First-principles data

Q: What does GGA-PBEsol give for CoNiZn2 (space group Fm-3m) (remark: without LO-TO splitting)?
A: The top zone-centre optical mode is 264 1/cm.

Q: What does GGA-PBEsol give for ScNb2Si2 (space group #127)?
A: The elastic stiffness constant C33 is 293.2 GPa, the elastic stiffness constant C44 is 134.9 GPa, the VRH Poisson's ratio is 0.209, the longitudinal sound velocity vl (polycrystalline) is 7.458 km/s, the polycrystalline transverse sound velocity is 4.523 km/s and the Debye temperature from elastic constants is 589.1 K.

Task: estimate the AM05 result for Ge substituting for Si in Fe2Al3Si (space group Fd-3m) (1 in 4) (remark: doubtful: it includes the strain energy of another functional's geometry).
Answer: energy of substitution 1.02 eV

Q: What does r²SCAN+D4 give for a carbon substitutional on nitrogen (C_N) (site 2 of 5) in GaAl5N5P (space group #8) (1 out of 15) (remark: doubtful)?
A: The total spin moment per cell is 0.333 μB and the highest spin magnetic moment among all atomic sites is 0.050 μB.

Q: What does GGA-PBEsol give for Y4ScAs5 (space group #87)?
A: The bulk elastic modulus is 84 GPa.

Task: estimate the HSEsol result for the (11-20) CsCrTe2 surface (space group #166) (4.1 Å thick layer) (remark: doubtful: it includes the strain energy of another functional's geometry).
Answer: surface energy σ 0.28 J m-2

Task: estimate the mTASK result for Fe3Co5 (space group #166).
Answer: DOS near EF (about ±0.4 eV) 0.536 states/eV per atom, spin polarisation near the Fermi level -59.32 % and highest spin magnetic moment among all atomic sites 3.162 μB

Task: estimate the HSEsol result for a selenium substitutional on arsenic (Se_As) in ordered InP0.5As0.5 (space group #123) (1 out of 8).
Answer: DOS near EF (about ±0.4 eV) 0.369 states/eV per atom